According to N12, the (110) surface plane of Y₂PdGa in No. 123 (9.9 Å thin film) (remark: doubtful) has a density of states within about 0.2 eV of the Fermi level of 0.678 states/eV per atom.

At the DFT (r2SCAN) level, the (10-10) surface plane of Y₆RuGa₂ in No. 189 (20.0 Å thin film) shows a density of states within about 0.2 eV of the Fermi level of 0.966 states/eV per atom.

According to vdW-DF3-opt1, the (110) surface plane of CoNiAs in No. 216 (5.7 Å thin film) has a density of states within about 0.2 eV of the Fermi level of 0.646 states/eV per atom.

At the DFT (PBEsol) level, the (001) surface plane of RbCuTe₃ in No. 15 (7.7 Å thin film) (remark: doubtful) shows a density of states within about 0.2 eV of the Fermi level of 0.518 states/eV per atom.

According to hybrid DFT (HSE06), a (100) film of Mn2AlSi (about 8 Å thick (on the ordered crystal's own axes), with Zn for the outermost Al) has a density of states within about 0.2 eV of the Fermi level of 0.294 states/eV per atom, a spin polarisation near the Fermi level of -41.41 % and a largest spin moment on one atom of 3.722 μB.

At the DFT (r2SCAN) level, the (11-20) surface plane of TaNb₂VN₄ in No. 187 (4.3 Å thin film) shows a density of states within about 0.2 eV of the Fermi level of 0.720 states/eV per atom.

At the AM05 level, the (100) surface plane of LaFeGe₃ in No. 107 (4.3 Å thin film) shows a density of states within about 0.2 eV of the Fermi level of 0.799 states/eV per atom, a spin polarisation near the Fermi level of -53.99 % and a largest spin moment on one atom of 2.336 μB.

According to HSEsol, a (0001) film of AuCu₂Sn₄ (~9 Å thick, indexed on the ordered crystal's axes) has a density of states within about 0.2 eV of the Fermi level of 0.379 states/eV per atom.

According to hybrid DFT (HSE06), a (100) film of WIr₃ (film thickness ca. 9 Å, {0001} surface in the underlying hexagonal setting, Co substitution at the outermost Ir positions) has a density of states within about 0.2 eV of the Fermi level of 0.394 states/eV per atom, a spin polarisation near the Fermi level of -12.72 % and a largest spin moment on one atom of 2.062 μB.

At the DFT (PBEsol) level, a (100) film of Ba₃Pd₇In₂ (~14 Å thick, indexed on the ordered crystal's axes) (remark: doubtful: a label or description may not fit the structure that was computed) shows a density of states within about 0.2 eV of the Fermi level of 0.483 states/eV per atom.

At the DFT (PBEsol) level, TaNbMoMn in No. 99 shows a density of states within about 0.2 eV of the Fermi level of 0.704 states/eV per atom, a mean Fermi velocity of 4.574 10⁵ m/s, a shear modulus (Hill average) of 87.76 GPa, a Young's modulus (Hill average) of 234.6 GPa, an elastic constant C11 of 412.3 GPa and an elastic constant C12 of 157.3 GPa.

According to hybrid DFT (HSE06), Zr₅Cu₂Al in No. 139 has a density of states within about 0.2 eV of the Fermi level of 0.651 states/eV per atom.

According to DFT (r2SCAN), the (001) surface of Fe5Co6Al in Immm (6.0 Å film) has a density of states within about 0.2 eV of the Fermi level of 0.521 states/eV per atom, a spin polarisation near the Fermi level of -52.24 % and a largest spin moment on one atom of 3.136 μB.

At the DFT (r2SCAN) level, the (110) surface plane of Zr₂PdGa in No. 123 (10.7 Å thin film) shows a density of states within about 0.2 eV of the Fermi level of 0.748 states/eV per atom.

According to HISS, a (100) film of W₂RuNi (~8 Å slab cut parallel to {110} of the tetragonal parent structure, with Rh occupying the outermost Ni sites) has a density of states within about 0.2 eV of the Fermi level of 0.711 states/eV per atom.

According to hybrid DFT (HSE06), a (110) film of Ti₃V (about 11 Å thick, with tantalum in place of the outermost titanium) has a density of states within about 0.2 eV of the Fermi level of 1.040 states/eV per atom.

At the PBEsol+SOC level, TaCo₂Al₅ in No. 139 shows a density of states within about 0.2 eV of the Fermi level of 0.219 states/eV per atom.

At the EV93 level, Ta4N5 in I4/m shows a density of states within about 0.2 eV of the Fermi level of 0.170 states/eV per atom.

At the DFT (PBEsol) level, the (100) surface plane of IrNi in No. 141 (5.4 Å thin film) shows a density of states within about 0.2 eV of the Fermi level of 1.676 states/eV per atom.

At the hybrid DFT (HSE06) level, the (110) surface plane of HfTi₃Pd₂ in No. 99 (4.4 Å thin film) shows a density of states within about 0.2 eV of the Fermi level of 0.781 states/eV per atom.

At the optB88-vdW level, the (110) surface of NbPd2 in I4/mmm (11.8 Å film) shows a density of states within about 0.2 eV of the Fermi level of 0.782 states/eV per atom.

At the DFT (PBEsol) level, a (101) film of Sc₅Cu₄Al (film thickness ~13 Å, {510}-oriented with respect to the parent cubic axes, Au in place of the outermost Cu) shows a density of states within about 0.2 eV of the Fermi level of 0.866 states/eV per atom, a largest spin moment on one atom of 0.001 μB and a spin polarisation near the Fermi level of 1.62 %.

According to hybrid DFT (HSE06), the (10-10) surface plane of Pd₂NiAu in No. 166 (5.6 Å thin film) has a density of states within about 0.2 eV of the Fermi level of 0.306 states/eV per atom, a spin polarisation near the Fermi level of -30.29 % and a largest spin moment on one atom of 1.478 μB.

At the vdW-DF-cx level, the (010) surface plane of Pd₄Te in No. 43 (13.2 Å thin film) shows a density of states within about 0.2 eV of the Fermi level of 0.680 states/eV per atom.

At the DFT (r2SCAN) level, the (110) surface plane of Ra₂YMoO₆ in No. 225 (11.9 Å thin film) shows a density of states within about 0.2 eV of the Fermi level of 0.555 states/eV per atom.

According to hybrid DFT (HSE06), Nb₄Mo in No. 87 has a density of states within about 0.2 eV of the Fermi level of 0.970 states/eV per atom.

According to HSE03, the (110) surface plane of MgZrRuRh in No. 216 (4.5 Å thin film) has a density of states within about 0.2 eV of the Fermi level of 0.660 states/eV per atom.

According to SG4, MgY3Ir3Zn2 in Amm2 has a density of states within about 0.2 eV of the Fermi level of 0.506 states/eV per atom.

At the HSEsol level, SrMg₂InGe in No. 107 shows a density of states within about 0.2 eV of the Fermi level of 0.222 states/eV per atom.

At the HSEsol level, the (11-20) surface plane of Y₃PdAg₂ in No. 164 (5.0 Å thin film) (remark: doubtful) shows a density of states within about 0.2 eV of the Fermi level of 0.796 states/eV per atom.

At the DFT (PBEsol) level, BaCuGa3 in I4mm shows a density of states within about 0.2 eV of the Fermi level of 0.419 states/eV per atom, a shear modulus (Hill average) of 34.05 GPa, a Young's modulus (Hill average) of 86.22 GPa, an elastic constant C11 of 107.1 GPa, an elastic constant C12 of 24.19 GPa and an elastic constant C13 of 50.16 GPa.

At the r2SCAN+rVV10 level, the (100) surface of Ni7Ge2Si in I4/mmm (7.2 Å film) shows a density of states within about 0.2 eV of the Fermi level of 0.720 states/eV per atom.